DFT results

At the r²SCAN level, GdPd2Pt2 (Cmmm) shows a mass that the first step takes up as N2 of 0.5 %.